DFT results

| Crystal | Space group | Theory | Result |
|---|---|---|---|
| Hf2S | P-3m1 | DFT-r2SCAN | electric field gradient V_zz at Hf -1.04 ×10²¹ V/m²; η_Q(Hf) 0.00; magnitude of the Hf quadrupole coupling constant 84.5 MHz; highest nuclear quadrupole resonance frequency of hafnium 18.1 MHz; electric field gradient V_zz at S 0.54 ×10²¹ V/m²; η_Q(S) 0.00 |
| SrNiHf₂N₄ | Cmcm, no. 63 | DFT-r2SCAN | electric field gradient V_zz at Sr -5.05 ×10²¹ V/m²; η_Q(Sr) 0.24; magnitude of the Sr quadrupole coupling constant 37.3 MHz; highest nuclear quadrupole resonance frequency of strontium 6.18 MHz; electric field gradient V_zz at Ni -4.46 ×10²¹ V/m²; η_Q(Ni) 0.10 |